Computed values

[LAK on r2SCAN geometries] InGaZnO4 (amorphous), In atom (with a share of the trapped electrons; neighbours O at 2.16, 2.23, 2.32 and 2.39 Å; nearest metal Ga at 3.30 Å; 3.45 Å from the defect) at interstitial H (charge -1; as a hydroxyl; nearest metals Ga at 2.4 Å, Ga at 2.5 Å, Ga at 2.7 Å, In at 2.8 Å and Ga at 2.9 Å) (remark: such values missed their lab check, which had only other elements; a learned potential made the glass; it may ionize in a larger cell; metals trap two of the electrons, and in HSE06 such forms are almost never as stable as charge +1): ¹¹⁵In quadrupole coupling C_Q (eQV_zz/h) = -226 MHz, quadrupolar asymmetry parameter η_Q = 0.19